| formula | symmetry | case | method | remark | result |
|---|---|---|---|---|---|
| CaMgPt2Al | I-4m2 | - | DFT-r2SCAN | - | resistivity from phonons at 300 K (in the basal plane) 10.78 μΩ cm; resistivity from phonons at 300 K (along c) 7.788 μΩ cm; electron-phonon coupling constant λ 0.281; electrons' mean free path at 300 K 14.49 nm |
| Ni2Ge | P6_3/mmc | (0001) biaxial strain, ε = -1% | DFT-PBEsol | without LO-TO splitting | top optical phonon 316 cm⁻¹ |
| Pb3ZnSe3Te | R3m | - | DFT-PBEsol | - | elastic constant C11 60.57 GPa; elastic constant C12 59.67 GPa; elastic constant C13 45.36 GPa; elastic constant C33 80.41 GPa; elastic constant C44 25.23 GPa |
| YPt3P | P4mm | (001) biaxial strain, ε = -1% | DFT-r2SCAN | without LO-TO splitting | top optical phonon 449 cm⁻¹ |
| Mo2WTiSi4 | Pmm2 | - | r²SCAN+SOC | - | density of states within about 0.2 eV of the Fermi level 0.437 states/eV per atom |
| SrPbFeTaO6 | F-43m | - | SCAN | not the ground state | largest spin moment on one atom 4.158 μB |
| ordered Mo0.375W0.625 | Cmmm | - | SCAN+rVV10 | - | density of states within about 0.2 eV of the Fermi level 0.413 states/eV per atom |
| ZrAs2O6F2 | P-3m1 | - | HSE06+D3 | without LO-TO splitting | top optical phonon 1047 cm⁻¹ |
| Ir2InPb | P4/mmm | - | DFT-PBEsol | without LO-TO splitting | top optical phonon 177 cm⁻¹ |
| Fe9Ge | C2/m | under 10 GPa pressure | PBEsol+DMFT | - | theoretical band gap 0.00 eV |
| BaSrAuO2I | C2/m | - | DFT-HSE06 | doubtful: it includes the strain energy of another functional's geometry | energy of mixing from Ba2AuO2I and Sr2AuO2I in the R-3m structure 5.665 meV/atom |
| Mn2CSb | P6_3/mmc | - | DFT-r2SCAN | - | net moment 1.31 μB per atom |
| B4NP3 | P3m1 | - | DFT-HSE06 | - | theoretical band gap 1.38 eV |
| ordered Si0.5Ge0.5C | Ama2 | - | DFT-HSE06 | - | energy of formation 0.93 eV per atom |
| LaAgO3 | Ama2 | - | revPBE0 | - | bulk modulus 107 GPa |
| Sr2Sc | I4/mmm | - | MACE-MPA-0 (machine-learned potential) | - | energy of formation 0.27 eV per atom |
| ordered In0.75Ga0.25Te0.5Se0.25S0.25 | Cm | - | PET-OMat-S+D3(BJ) (machine-learned potential) | - | energy of formation -0.39 eV per atom |
| CaGaAlS4 | P4/nbm | - | DFT-r2SCAN | - | volume 22.1 Å³ per atom |
| SnHg4Se4Te | R3m | - | HISS | - | theoretical band gap 0.00 eV |
| AlAg2 | I4/mmm | - | DFT-r2SCAN | doubtful; without LO-TO splitting | top optical phonon 217 cm⁻¹ |
| MoNbRuCu | P2/m | using the TaNbRuCu cell parameters | optB88-vdW | - | density of states within about 0.2 eV of the Fermi level 0.860 states/eV per atom; mean Fermi velocity 3.976 10⁵ m/s |
| YPtSn | P6_3mc | - | DFT-HSE06 | - | volume 22.0 Å³ per atom |
| ordered Si2.5Ge1.5C | R3m | under 4 GPa pressure | optB86b-vdW | - | density of states within about 0.2 eV of the Fermi level 0.166 states/eV per atom |
| VW3 | P4/mmm | - | DFT-HSE06 | - | volume 15.1 Å³ per atom |